First-principles data

the reaction AlF2* → AlF* + F* on Rh(100) by harmonic transition-state theory on RPBE//rev-vdW-DF2 => log10 of the forward rate constant in s⁻¹ at 200 °C 3.1, log10 of the forward rate constant in s⁻¹ at 300 °C 4.7, log10 of the forward rate constant in s⁻¹ at 400 °C 5.8, log10 of the reverse rate constant in s⁻¹ at 300 °C, per site at unit coverages 10.0
diamond cubic Si, Ni_i-Zn_Si pair, charge 0, spin 1, about C3v symmetry, nucleus: Si with 4 Si at 2.34 to 2.36 Å, 4.92 Å from the atom with the most spin, mean of 3 alike by PBEsol on HSE06 geometries (remark: the ground state is unsure; the isotropic part lacks core polarization) => isotropic hyperfine interaction with the ²⁹Si nucleus -8.82 MHz, anisotropic part b of the silicon-29 hyperfine interaction (where A∥ = a + 2b) -2.00 MHz
gas-phase dissociative ionization e⁻ + La(vinyl)3 → La(vinyl)2 + C2H3⁺ + 2 e⁻ by B2GP-PLYP-D3(BJ)//ωB97X-D3(BJ) (remark: not checked against measurements) => reaction threshold energy from thermochemistry at 0 K 11.93 eV
monoclinic ZrO2, Au_Zr defect, net spin moment: 1 μB for charge -2, 0 μB for charge -3, metastable defect configuration for charge -3 by HSE06 (remark: the host also self-traps holes; such energies were too low in their lab check) => classical (Franck-Condon) emission energy for radiative hole capture at charge -3 2.17 eV, E_abs for hole photoemission to the valence band from q = -2 (vertical) 4.96 eV